Within ωB97M-V/C-PCM//B3LYP-D4, the aqueous cleavage of the Si-O bond of Si(OH)3-OH by water (helped by NH3) (3 further explicit waters, etchant at 1 mol/L, associative path) (remark: this method missed its lab check; in ωB97M-V/SMD it lies below a neighboring minimum, so is no barrier from that side) is found to have a relative Gibbs energy of TS2 (hydrogen transfer, 25 °C, separated reactants as zero) of 54.6 kJ mol⁻¹ and a ΔG(separated reactants → H-transfer TS3) at 25 °C of 53.6 kJ mol⁻¹.
Within ωB97M-V/SMD//B3LYP-D4, the aqueous cleavage of the Hf-N bond of Hf(NH2)3-NHHf(NH2)3 (a cluster model of a nitrogen-rich nitride of Hf) by HF2⁻ (3 additional explicit water molecules, 1 M etchant, pathway in which the metal first binds the incoming group) (remark: this method missed its lab check; includes the metal's uptake of water; the metal may hold too few waters; forms with a further bridge, which can be much lower, were left out) is found to have a relative Gibbs energy of TS2 (hydrogen transfer, 25 °C, separated reactants as zero) of -381.1 kJ mol⁻¹ and a Gibbs energy of the third activated complex (Hf-F bond forming) minus the summed Gibbs energies of the individual reactants at 25 °C of -361.8 kJ mol⁻¹.
neutral Ge–O bond hydrolysis in Ge(OH)₃–OGe(OH)₃ (GeO₂ cluster model) in water (model with 2 extra explicit waters, reacting associatively in pure water) was studied in PBE0-D3(BJ)/SMD//B3LYP-D4 (remark: this method missed its lab check; in ωB97M-V/SMD it lies below a neighboring minimum, so is no barrier from that side), where its G_rel of the 2nd TS (2 H transfers, T = 25 °C, zero at isolated reactants) equals 48.8 kJ mol⁻¹ and its TS3 free energy relative to infinitely separated reactants (Ge–O scission with 2 H transfers, T = 25 °C) equals 53.5 kJ mol⁻¹.
the breaking of the silicon-silicon bond in SiH₂(SiH₃)-SiH₃ (a molecular model of silicon) by the F⁻ ion in water (explicit solvation by 6 further H2O, 1 mol dm⁻³ etchant, by an associative mechanism) was studied in PBE0-D3(BJ)/SMD//B3LYP-D4 (remark: this method missed its lab check; no saddle was found, so a constrained structure stands in for it), where its relative Gibbs energy of TS2 (Si-Si cleavage, 25 °C, separated reactants = 0) equals 99.1 kJ mol⁻¹ and its Gibbs energy of the third activated complex (Si-O bond forming) minus the summed Gibbs energies of the individual reactants at 25 °C equals 108.9 kJ mol⁻¹.
Within ωB97M-V/SMD//B3LYP-D4, the aqueous cleavage of the Y-O bond of YCl2(H2O)-OY(OH)2(H2O) (a cluster model of Y2O3) by HF2⁻ (3 further explicit waters, etchant at 1 mol/L, a path on which the metal first binds the new group) (remark: this method missed its lab check; includes the metal's uptake of water; the metal may hold too few waters; forms with a further bridge, which can be much lower, were left out) is found to have a Gibbs free energy of TS2 (Y–F bond formation) relative to the separated reactants at 25 °C of -128.1 kJ mol⁻¹.
Within ωB97M-V/C-PCM//B3LYP-D4, Ge-O bond breaking by H₃PO₄(aq) in GeO₂ modeled as a Ge(OH)₃-OGe(OH)₃ cluster (explicit solvation by 6 further H2O, 1 mol dm⁻³ etchant, by an associative mechanism) (remark: this method missed its lab check; in ωB97M-V/SMD it lies below a neighboring minimum, so is no barrier from that side) is found to have a relative Gibbs energy of TS2 (hydrogen transfer, 25 °C, separated reactants as zero) of 30.7 kJ mol⁻¹.
Within PBE0-D3(BJ)/SMD//B3LYP-D4, the aqueous cleavage of the Ge-Ge bond of GeH2(GeH3)-GeH3 (a cluster model of germanium) by water (6 further explicit waters, in pure water, direct path with no adduct) (remark: this method missed its lab check; in ωB97M-V/SMD it lies below a neighboring minimum, so is no barrier from that side) is found to have a relative Gibbs energy of TS2 (hydrogen transfer, 25 °C, separated reactants as zero) of 147.4 kJ mol⁻¹.
the aqueous cleavage of the Ge-Ge bond of GeH(GeH3)(OH)-GeH3 (a cluster model of germanium) by OH⁻ with N(CH3)4⁺ (3 further explicit waters, etchant at 1 mol/L, its parts already together, associative path) was studied in ωB97M-V/SMD//B3LYP-D4 (remark: this method missed its lab check; the vibrations don't confirm a saddle), where its relative Gibbs energy of TS2 (Ge-Ge cleavage, 25 °C, separated reactants = 0) equals 56.4 kJ mol⁻¹.
Within DLPNO-CCSD(T)/CBS//B3LYP-D4 plus ωB97M-V/SMD solvation, Si-Si cleavage by OH⁻(aq) in silicon modeled as the SiH₃-SiH₃ cluster (explicit solvation by 2 further H2O, 1 mol dm⁻³ etchant, by an associative mechanism) (remark: this method missed its lab check; in ωB97M-V/SMD it lies below a neighboring minimum, so is no barrier from that side) is found to have a relative Gibbs energy of TS2 (Si-Si cleavage, 25 °C, separated reactants = 0) of 30.1 kJ mol⁻¹.
Within r²SCAN-D4/SMD//B3LYP-D4, the aqueous cleavage of the Si-O bond of Si(OH)3-OC(O)CH3 (a cluster model of deposited SiO2) by water (helped by H3PO4) (explicit solvation by 3 further H2O, 1 mol dm⁻³ etchant, by an associative mechanism) (remark: this method missed its lab check; in ωB97M-V/SMD it lies below a neighboring minimum, so is no barrier from that side) is found to have a relative Gibbs energy of TS2 (hydrogen transfer, 25 °C, separated reactants as zero) of 19.4 kJ mol⁻¹.
Within ωB97M-V/SMD//B3LYP-D4, neutral Si–O bond hydrolysis in Si(OH)₂F–OSiH₃ (SiO₂ cluster model) in water (model with 4 extra explicit waters, reacting associatively in pure water) (remark: this method missed its lab check; in ωB97M-V/SMD it lies below a neighboring minimum, so is no barrier from that side) is found to have a relative Gibbs energy of TS2 (hydrogen transfer, 25 °C, separated reactants as zero) of 41.7 kJ mol⁻¹.
the aqueous cleavage of the Si-Si bond of SiH(SiH3)(OH)-SiH3 (a cluster model of silicon) by HF with H3O⁺ (3 further explicit waters, etchant at 1 mol/L, its parts already together, associative path) was studied in DLPNO-CCSD(T)/CBS//B3LYP-D4 plus ωB97M-V/SMD solvation (remark: this method missed its lab check; in ωB97M-V/SMD it lies below a neighboring minimum, so is no barrier from that side), where its relative Gibbs energy of TS2 (hydrogen transfer, 25 °C, separated reactants as zero) equals 66.6 kJ mol⁻¹.